First-principles data

- IrRh2P3I5Cl in Cm: MACE-MPA-0+D3(BJ) (machine-learned potential) shear modulus (Hill average) 18.39 GPa, Young's modulus (Hill average) 48.43 GPa, highest zone-centre vibration of the computed cell 329.8 cm⁻¹, energy of mixing from Rh3P3I5Cl and Ir3P3I5Cl in the P31m structure 2.586 meV/atom, Poisson's ratio (Hill average) 0.317
- CaZn2AlSi in Imm2: PET-OMat-S (machine-learned potential) shear modulus (Hill average) 42.91 GPa, Young's modulus (Hill average) 105.2 GPa, Poisson's ratio (Hill average) 0.226, longitudinal speed of sound in a polycrystal 5.502 km/s, transverse speed of sound in a polycrystal 3.272 km/s, elastic Debye temperature 406.2 K
- BaO3 in Aea2: SevenNet-0+D3(BJ) (machine-learned potential) shear modulus (Hill average) 13.02 GPa, Young's modulus (Hill average) 35.95 GPa, Poisson's ratio (Hill average) 0.381, longitudinal speed of sound in a polycrystal 3.871 km/s, transverse speed of sound in a polycrystal 1.698 km/s, elastic Debye temperature 221.8 K
- TlAsF4 in C2: SevenNet-l3i5 (machine-learned potential) shear modulus (Hill average) 5.14 GPa, Young's modulus (Hill average) 12.93 GPa, Poisson's ratio (Hill average) 0.257, longitudinal speed of sound in a polycrystal 1.832 km/s, transverse speed of sound in a polycrystal 1.048 km/s, elastic Debye temperature 125.7 K